Calculated properties

| Formula | Symmetry | Case | Functional | Remark | Result |
|---|---|---|---|---|---|
| low-density non-crystalline InGaZnO4 (mass density 5.24 g/cm³) | - | In atom (neighbours O at 2.06, 2.13, 2.28, 2.32 and 2.48 Å; H at 1.80 Å; nearest metal Ga at 3.01 Å; 1.8 Å from the defect) at interstitial H (charge -1; as H on metal; nearest metals In at 1.8 Å, Zn at 2.7 Å, Zn at 2.7 Å, Ga at 2.9 Å and Ga at 3.3 Å) | LAK on r²SCAN geometries | such values missed their lab check, which had only other elements; a learned potential made the glass; usually not the lowest form at this charge | ¹¹⁵In quadrupolar coupling constant C_Q -238 MHz; quadrupole asymmetry parameter η 0.73 |
| gaseous (diisopropylamino)silane (SiH3(NiPr2)) | - | C atom (bonded to H, N and 2 C; one of 2 alike), molecule in vacuo | r²SCAN+rVV10 | - | interatomic distance between bonded C and H atoms 1.09 Å; interatomic distance between bonded C and N atoms 1.47 Å; C-C bond distance 1.53 Å |
| the reaction Rh(acac)(CO)2* → Rh(acac)(CO)* + CO* on Rh(111) precovered with 10.2 H per nm² | - | 1.57 nm² cell, acac: acetylacetonate | harmonic transition-state theory on r²SCAN+rVV10//rev-vdW-DF2 | the same calculation in rev-vdW-DF2 missed its lab check on clean surfaces' barriers; the slab's lower magnetic state isn't used; may be too fast, as any rise to the separated fragments isn't counted | log10(k_f/s⁻¹) at 200 °C 10.2; log10(k_f/s⁻¹) at 300 °C 10.8; log10(k_f/s⁻¹) at 400 °C 11.1; log10 of the reactive sticking probability at 300 °C, assuming no blocking by the layer 0.0 |
| reaction 12 Al(CH3)2Cl(g) + ScBr3(g) → Al3Sc(s) + 6 Al(CH3)Cl2(g) + 3 AlBr(g) + 18 CH3(g) | - | - | optB88-vdW//rev-vdW-DF2 | this method missed its lab check, putting depositions too far uphill | electronic reaction energy ΔE_r 36.81 eV; Gibbs free energy change at 200 °C for gaseous reactants and products each at 1 bar 26.64 eV; Gibbs free energy change at 300 °C for gaseous reactants and products each at 1 bar 24.87 eV; Gibbs free energy change at 400 °C for gaseous reactants and products each at 1 bar 23.11 eV |
| gaseous SbH2(vinyl) | - | name: dihydrido(vinyl)antimony | ωB97M-V//ωB97X-D3(BJ) | - | Sb 5p contribution to the orbital from which the electron is removed in vertical ionisation 63 %; Sb 5s contribution to the orbital from which the electron is removed in vertical ionisation 15 %; H 1s contribution to the orbital from which the electron is removed in vertical ionisation 11 %; C 2p contribution to the orbital from which the electron is removed in vertical ionisation 9 %; rms radius of the hole orbital for vertical ionization 1.8 Å |
| TaSi2 | P6222 | free-standing 0.44 nm thick (0001) film, 2 atomic layers | r2SCAN | - | relaxed d_1,2 (top layer = 1) 2.165 Å |
| amorphous mixed oxide of indium, gallium and zinc in the atomic proportions 5:1:6 | - | O atom (bonded to 1 In, 1 Ga and 2 Zn; 2.67 Å from the defect) at an O vacancy holding one H (charge +1; as H on metal; the missing O was bonded to 1 In, 1 Ga and 1 Zn; nearest metals Zn at 1.8 Å, Ga at 2.0 Å, In at 2.7 Å, Zn at 3.3 Å and Zn at 3.4 Å) | HSE06 on r²SCAN geometries | such values missed their lab check; a learned potential made the glass | ¹⁷O quadrupole coupling C_Q (eQV_zz/h) 3.67 MHz |
| a Si dangling bond (backed by two Si and one O) near the interface of HfO2 on Si(001) | - | 0.4 Å into the Si from interface 1, the upper (001) face of Si against HfO2, total charge 0, reaction: Si-H → bare Si + H on a nearby anion | HISS + transition-state theory with a kT/h prefactor | one path at one site in one model; the same calculation in HSE06 missed its lab check | log10(k_forward [s⁻¹]), ZPE included, at 125 °C -10.9; log10(k_forward [s⁻¹]), ZPE included, at 400 °C -0.9 |
| bare Ru(0001) slab | - | surface Ru atom (bonded to H and 9 Ru; level with the adsorbate-free surface's top heavy atom) beside reacted RuCpEt(CO)2 (split into C8H10ORu (on Ru) and CO (on Ru)), areal coverage of 0.99 per square nanometer | RPBE ΔSCF on r²SCAN+rVV10 geometries | its lab check passed, but had no case like this; other products may be lower | binding energy E_b of the ruthenium 3d5/2 level with respect to the Fermi energy after calibration to one experimental line 279.69 eV; Ru 3d5/2 core-level shift with respect to the substrate line -0.30 eV |
| tetragonal P42/nmc phase of Hf0.5Zr0.5O2 with Al (6.25% of cation sites) and Ge (3.12% of cation sites), charge-balanced by vacancies on 1.56% of the O sublattice | - | fully relaxed, single Zr15Hf14Al2GeO63 SQS | r2SCAN | not checked against measurements; the tetragonal cell is distorted, and is tetragonal only on average | shortest pseudocubic lattice parameter 5.058 Å; length of the middle pseudocubic axis 5.068 Å; longest pseudocubic lattice constant 5.214 Å |
| self-supporting (101)-cut sheet of orthorhombic HfO2 (polar space group Pmn2_1, No. 31) made up of 6 layers of cations | - | planes indexed in a 3.4 Å × 5.1 Å × 3.8 Å cell, F⁻ adsorbates (positive face) and O-site F (negative face), each at a coverage of 1 per 26 Å² cell | r²SCAN+rVV10 | not checked against measurements; it may have no barrier to the lower form; only metastable | out-of-plane distance between metal-ion layers 1 and 2, numbered from the positively poled face 2.405 Å; out-of-plane distance between metal-ion layers 2 and 3, numbered from the positively poled face 2.518 Å; out-of-plane distance between metal-ion layers 3 and 4, numbered from the positively poled face 2.530 Å; out-of-plane distance between metal-ion layers 4 and 5, numbered from the positively poled face 2.544 Å; out-of-plane distance between metal-ion layers 5 and 6, numbered from the positively poled face 2.504 Å |
| amorphous mixed oxide of indium, gallium and zinc in the atomic proportions 3:2:1 | - | O atom (bonded to 3 In and 1 Zn at 1.89 to 2.44 Å), quenched structure 2, no defects | HSE06 on r²SCAN geometries | such values missed their lab check; a learned potential made the glass | ¹⁷O quadrupole coupling C_Q (eQV_zz/h) 4.02 MHz |
| elementary step CH2CHC* → CHCHC* + H* on the Si-terminated (011) surface of IrSi (axes b < a < c) | - | - | rev-vdW-DF2 | not checked against measurements | reaction energy for separately adsorbed reactants and products 0.21 eV |
| Hf(OMe)4 adsorbed on hydroxylated α-Al2O3(0001), with 15.3 bridging OH per nm² | - | undissociated, 0.73 molecules/nm² | ωB97M-V//r²SCAN+rVV10 | not checked against measurements; counts from the monomer, though the vapour can be largely dimers | adsorption energy, defined as E(adsorbate/surface) − E(surface) − E(free adsorbate) -1.83 eV |
| layered Ruddlesden-Popper perovskite Ba2ZrO4 | - | space group I4/mmm, zero stress | r²SCAN+rVV10 | not checked against measurements; functionals give different space groups | average Ba–ligand bond length 2.865 Å; minimum first-shell bond length R_min of Ba 2.619 Å; effective number of neighbours coordinating barium 8.6; largest barium shift from the ideal position 0.07 Å; average Zr–ligand bond length 2.099 Å; minimum first-shell bond length R_min of Zr 2.091 Å |
| α-cristobalite SiO2(101) with 2.4 OSiMe3 and 2.4 OH per nm² | - | Cl atom (bonded to Hf; accepting an H bond from O; one of 4 alike) of intact adsorbed HfCl4, coverage 0.61 per nm² | r²SCAN on r²SCAN+rVV10 geometries | one of several forms of this termination | atoms-in-molecules (AIM) charge on Cl in the ground state -0.65 e; final-state Bader charge of Cl, including the core-hole charge 0.06 e; extra electrons in the adsorbate's Bader volumes with the core hole relative to the ground state (overestimate of charge transfer) 0.13; peak-to-peak variation of the initial-state chlorine 2p3/2 shift among like atoms 0.44 eV |